First-principles data

Calculations on Ca2Pt3 in Cmce with DFT-r2SCAN yield an E_form of -1.0 eV/atom.

Calculations on Co2FeSe4 in C2/m with DFT-r2SCAN yield an E_form of -0.3 eV/atom.

With r²SCAN+rVV10, we obtain for Cs2K3H5 in C2/m an E_form of -0.3 eV/atom.

Calculations on Sr5Si7 in P-62m with DFT-r2SCAN yield an E_form of -0.5 eV/atom.

Calculations on PrCoGe in P4/nmm with DFT-r2SCAN yield an E_form of -0.6 eV/atom.

With DFT-r2SCAN, we obtain for Sr2Pd2Zn in C2/c an E_form of -0.6 eV/atom.

Calculations on Ta4MnCo in I422 with DFT-r2SCAN yield an E_form of -0.1 eV/atom.

With DFT-r2SCAN, we obtain for BaAlGe3 in Fmm2 an E_form of -0.3 eV/atom.

With r²SCAN+U, we obtain for Cs2CeBr5 in Pnma an E_form of -2.2 eV/atom.

Calculations on ZnNi4O5 in C2/m with r²SCAN+U yield an E_form of -1.3 eV/atom.

Calculations on Na3Ce2InS6 in C2/m with DFT-r2SCAN yield an E_form of -1.7 eV/atom.

Calculations on Pb3Si2B6O16 in P-1 with DFT-r2SCAN yield an E_form of -2.4 eV/atom.

With r²SCAN+rVV10, we obtain for Tl2BaCaCl6 in P21/c an E_form of -2.2 eV/atom.

With DFT-r2SCAN, we obtain for Y4Ga2O9 in Pbcn an E_form of -3.2 eV/atom.

With DFT-r2SCAN, we obtain for BiCm3O7 in Cmcm an E_form of -2.8 eV/atom.

With DFT-r2SCAN, we obtain for HfNb2Pd5Pt4 in I4/mmm an E_form of -0.7 eV/atom.

With DFT-r2SCAN, we obtain for RbCu3Sc2S5 in Cmcm an E_form of -1.4 eV/atom.

Calculations on K2InTe2 in Cmc21 with r²SCAN+rVV10 yield an E_form of -0.9 eV/atom.

With DFT-r2SCAN, we obtain for IrPtB in P21/m an E_form of -0.2 eV/atom.

Calculations on SrCu2GeS4 in Pmn21 with DFT-r2SCAN yield an E_form of -0.9 eV/atom.

With DFT-r2SCAN, we obtain for ZrIrAs in Imm2 an E_form of -1.0 eV/atom.

Calculations on Ru3PtAl4 in R-3m with DFT-r2SCAN yield an E_form of -0.9 eV/atom.

Calculations on Na2CrUS4 in P2/m with DFT-r2SCAN yield an E_form of -1.5 eV/atom.

Calculations on Ta2NbRh9 in P4/mmm with DFT-r2SCAN yield an E_form of -0.6 eV/atom.